DFT results

SiH2CH3 adsorbed on Si-terminated MnP-type RhSi(011) (axes b < a < c) precovered with 4.4 PF3 per nm², simulation cell of 1.58 nm² in the surface plane by rev-vdW-DF2 -> d(Si_ads–Rh_surf), shortest 2.32 Å, minimum Si-Si bond length between adsorbate and surface 2.66 Å, d(H_ads–Si_surf), shortest 1.66 Å, d_max(C-H) within the adsorbate 1.10 Å, adsorbate C–Si bond length 1.87 Å, d_max(Si-H) within the adsorbate 1.72 Å